First-principles data

PET-OMAD-S+D3(BJ) (machine-learned potential) gives a two-dimensional structure of ordered AlTe0.5Se0.125S0.375 (remark: doubtful: the cell and its end members may not have kept one structure) an E_mix (reference: Al2TeSe and Al2TeS sheets of the same type) of -0.926 meV atom⁻¹.

DFT-PBEsol gives a two-dimensional structure of ordered AlTe0.5Se0.25S0.25 (remark: doubtful: the cell and its end members may not have kept one structure) an E_mix (reference: Al2TeSe and Al2TeS sheets of the same type) of -0.815 meV atom⁻¹.